Q: What does GGA-PBEsol give for NiAuZn2 in P4/mmm, no. 123?
A: The density of states within about 0.4 eV of the Fermi level is 0.383 states/eV per atom.

Q: What does HSE06@PBE give for a nanosheet of MoTe2 (2L, θ = 180°, Te-over-hollow registry) (remark: doubtful: the step to a band edge, which was taken from another method's bands, may not hold here)?
A: The ionization potential is 5.0 eV.